Computed values

Ag₉Al₅Si [R3, no. 146] was studied in BLYP, where its mean density of states in a window of roughly ±0.4 eV centred on EF equals 0.228 states/eV per atom.

MoN₄Na₂Si [I4̄, no. 82] was studied in AM05, where its calculated direct band gap equals 2.624 eV.

Within DFT-PBEsol, Li₂NaS₆Y₃ [C2/m, no. 12] is found to have a formation energy from the elements of -1.91 eV atom⁻¹.

Within vdW-DF-cx, In₉Ir₂Sr [P6/mmm, no. 191] is found to have a mean density of states in a window of roughly ±0.4 eV centred on EF of 0.315 states/eV per atom.

Within BLYP, CdMg₂S₄Zn [P3m1, no. 156] (P3m1-type order, 40% pairs of dissimilar atoms) is found to have a calculated electronic band gap of 1.99 eV.

In₂NSc₆ [Fm3̄m, no. 225] was studied in r2SCAN-L, where its calculated electronic band gap equals 0.00 eV.

AlMn₃Ta₂ [Cmmm, no. 65] (+1.2% equibiaxial strain in (001)) was studied in PBEsol+DMFT, where its max. long-lived d moment (PM state) equals 0.675 Bohr magnetons, its largest equal-time local magnetic moment of any d shell equals 1.958 Bohr magnetons and its mass enhancement factor equals 1.649.

Within AM05, CCr₂PtW [P4/mmm, no. 123] (+1% equibiaxial strain in (001)) is found to have a magnetic moment per atom of 0.00 Bohr magnetons per atom.

Sb2Te3 [R-3m] (on the lattice of Pt2Te3) was studied in HSE06+D3(BJ), where its calculated electronic band gap equals 0.00 eV. Experiment gives unstrained Sb2Te3 (rhombohedral, R-3m) a band gap of 0.3 eV.

Within PET-OMat-S (machine-learned potential), NiIrCu6 [P4/mmm] (+1% biaxial strain in the (001) plane) is found to have a mean atomic volume of 12.1 A^3/atom.

B4N2PAs [Cm] (on the lattice of B4N2PSb) was studied in DFT-HSE06, where its mean density of states in a window of roughly ±0.2 eV centred on EF equals 0.147 states/eV per atom.

Cs₂SSr₂Te₂ [C2/m, no. 12] was studied in MACE-MPA-0+D3(BJ) (machine-learned potential), where its mean atomic volume equals 45.6 A^3/atom.

Within DFT (LDA), Sr2Pd2Al [Fdd2] (remark: doubtful: it includes the strain energy of another functional's geometry) is found to have a formation energy from the elements of -0.68 eV atom⁻¹.

Ba4SiGe3 [Cm] (-0.8% uniaxial strain along [010]) was studied in DFT-r2SCAN, where its mean atomic volume equals 32.5 A^3/atom.

TeO3 [P6322] was studied in DFT-HSE06, where its calculated direct band gap equals 2.080 eV and its optical transition energy (median) equals 9.892 eV.

GePt₆Si₂ [Cmcm, no. 63] was studied in PET-OMAD-S (machine-learned potential), where its S-wave velocity of the polycrystalline material equals 1.938 km s⁻¹ and its θD^el equals 260.1 K.

Within MACE-MPA-0 (machine-learned potential), Ag₂HgPbS₂Te₂ [C2, no. 5] (uniaxial strain ε = +2% along [010]) is found to have an energy relative to the unstrained structure of 0.536 meV/atom and a uniaxial stress (tension positive) of 0.282 GPa.

Within DFT-r2SCAN, Hg₃SSe₂ [P3m1, no. 156] (uniaxial strain ε = -1% along [0001]) is found to have a cell length a of 4.331 angstrom, a c-axis lattice parameter of 21.00 angstrom, a volumetric mass density of 7.711 g/cm3, an average nearest-neighbor distance of 2.630 angstrom, a shortest Se nearest-neighbour distance of 2.660 angstrom and a maximum distance from Se to its first-shell neighbors of 2.696 angstrom.

FeRu₂ [I4/mmm, no. 139] was studied in DFT-PBEsol, where its magnetic moment per atom equals 0.00 Bohr magnetons per atom.

Within rev-vdW-DF2, S₃SeSn₂ [C2/m, no. 12] (+2% equibiaxial strain in (001)) is found to have an electron effective mass m* of 0.43 mₑ.

AgAu₂Ge₂Ni₃ [Amm2, no. 38] was studied in PET-OMat-S (machine-learned potential), where its formation energy from the elements equals 0.01 eV atom⁻¹.

Cr₂GeSiV₁₂ [Fm3̄, no. 202] was studied in PET-OMat-S (machine-learned potential), where its bulk modulus B equals 194 GPa.

CaCoMoO₆Sr [P4/n, no. 85] was studied in GAM, where its mean density of states in a window of roughly ±0.4 eV centred on EF equals 0.314 states/eV per atom, its DOS spin polarization near EF equals -99.28 % and its largest local magnetic moment (spin contribution) equals 2.642 Bohr magnetons.

Within MS-B86bl, O₈Si₂SnZr [I4̄, no. 82] (-1.5% equibiaxial strain in (001)) is found to have a calculated electronic band gap of 3.38 eV.

Within DFT-r2SCAN, Co₆Si₅Ti [Cmmm, no. 65] (under 3 GPa) is found to have a magnetic moment per atom of 0.50 Bohr magnetons per atom.

Within OFR2, Ag₄Au₄Ge [I4/mmm, no. 139] is found to have a mean density of states in a window of roughly ±0.2 eV centred on EF of 0.298 states/eV per atom.

Within SG4, Ir₃Nb₄Pt [P2/m, no. 10] is found to have a mean atomic volume of 15.6 A^3/atom.

Within PET-OMAD-S (machine-learned potential), BiI₆InK₂ [R3, no. 146] is found to have a mean atomic volume of 45.1 A^3/atom.

Within optB88-vdW+U, AgBi3O6 [P2/m] (remark: doubtful) is found to have an electron effective mass m* of 3.29 mₑ.

Within r2SCAN+rVV10, Sr2TeCl2 [R-3m] is found to have an electron effective mass m* of 0.57 mₑ.

Br₃RbTi [P6₃/mmc, no. 194] (under biaxial strain of -2.4% in the (112̄0) plane, other dimensions fixed) was studied in PET-OMat-S (machine-learned potential), where its energy relative to the unstrained structure equals 4.461 meV/atom and its half-trace of the in-plane stress tensor (compression negative) equals -0.917 GPa.

Within DFT-r2SCAN, FeNb₃Zr [R3m, no. 160] is found to have a mean atomic volume of 17.0 A^3/atom.